DFT results

compound, space group, case, theory, remark, result
Mo3Ru, "Pm-3n, cubic", "Ag_Ru center, 1 in 8", r2SCAN+SOC, -, substitution energy 1.63 eV
ZrCo2Ni4, -, "(101) surface slab, about 11 Å thick (on the ordered crystal's own axes)", r2SCAN, -, mean density of states in a window of roughly ±0.2 eV centred on EF 0.881 states/eV per atom; DOS spin polarization near EF -51.32 %; maximum local spin moment 1.993 μB
(110)-oriented ordered Ta2W2.5Mo0.5 surface, "P4/mmm, tetragonal", 4.5 Å film, PET-MAD-S 1.6 (machine-learned potential), -, specific surface energy 3.13 J/m²
ordered InP0.5Sb0.5, "Amm2, orthorhombic", -, PBEsol, -, volume 24.5 Å³ per atom
Ir2AuZn3, "P2/m, monoclinic", -, PBEsol, doubtful: it relaxed to a cell whose proportions differ from the given one's by over 8%, bulk modulus K 205 GPa
Sr7Pd2Ag2, "Imm2, orthorhombic", "neutral V_Ag center (8-fold site), 33-atom cell", HSE03, -, mean density of states in a window of roughly ±0.4 eV centred on EF 0.551 states/eV per atom
Mg3Au, P31m, "Ag substituting for Au, 1 in 18", PBEsol, -, mean density of states in a window of roughly ±0.4 eV centred on EF 0.292 states/eV per atom
Ag2In6Sn, Cm, "neutral C interstitial, 27-atom cell", HSE06, -, mean density of states in a window of roughly ±0.4 eV centred on EF 0.357 states/eV per atom
(001)-oriented NiSe2 surface, "I4_1/amd, tetragonal", 9.7 Å film, PBEsol+DMFT, -, largest lasting magnetic moment of any d shell in the paramagnetic regime 0.244 μB; largest instantaneous d-electron local moment 1.094 μB; quasiparticle mass enhancement 1.349
Ta4Nb3, "R-3m, rhombohedral", -, r2SCAN, -, volume 18.0 Å³ per atom
Hf11CdSi8, I4/m, -, LDA, -, mean density of states in a window of roughly ±0.4 eV centred on EF 0.542 states/eV per atom
Ta5Ti3C8, R3m, "Nb substituting for Ta (site 3 of 5), 20% Nb", r2SCAN, -, mean density of states in a window of roughly ±0.4 eV centred on EF 0.282 states/eV per atom
(100)-oriented K2HOBr surface, "P2_1/m, monoclinic", 19.0 Å film, r2SCAN, -, specific surface energy 0.22 J/m²
HfTiInAl, P4mm, "neutral Al vacancy, 32-atom cell", r2SCAN, -, mean outward displacement of first-shell atoms from the defect site -0.015 angstrom; largest displacement of a host atom 0.078 angstrom
(100)-oriented YCoSn surface, "Pnma, orthorhombic", 10.8 Å film, HSE06, doubtful: it includes the strain energy of another functional's geometry, specific surface energy 1.47 J/m²
CuIrS2, "P2_1/m, monoclinic", -, HSE06, -, theoretical band gap 1.87 eV